Calculated properties

Within LDA, Si-doped rocksalt ZnO with Si on 2.08% of cation sites and charge-compensating cation vacancies on 2.08% (fully relaxed, single Zn46SiO48 SQS) (remark: not checked against measurements) is found to have an a lattice parameter of 4.205 Å. Hf0.25Zr0.75O2 (Pca2₁) doped with Ti at 6.25% of the cation sublattice (fully relaxed, single Zr23Hf7Ti2O64 SQS) was studied in r²SCAN (remark: not checked against measurements), where its a lattice parameter equals 5.276 Å, its lattice parameter b equals 5.042 Å and its c-axis length equals 5.075 Å. Within LDA, Zn-Zr co-doped h-BN-like GaN (8.33% Zn, 8.33% Zr of cation sites), constrained to be planar (Ga40Zn4Zr4N48 SQS supercell, one configuration, coherent with wurtzite (0001) at +2% biaxial strain) (remark: not checked against measurements) is found to have an a lattice parameter of 3.261 Å and a c-axis length of 4.812 Å. Within r2SCAN+rVV10, perovskite BaTiO3 with 1 Ba replaced by Ca and 1 Ti by Hf in a supercell of 8 formula units (single SQS, zero stress, space group R3m, pseudocubic axes a ≤ b ≤ c) (remark: not checked against measurements) is found to have a unit cell parameter a of 4.012 Å, a b of 4.012 Å, a cell length c of 4.012 Å, a formula-unit volume of 64.56 Å^3, an average cation–anion–cation bond angle between linked octahedra of 172.6 degrees and a maximum absolute deviation of the lattice angles α, β, γ from 90° of 0.2 degrees.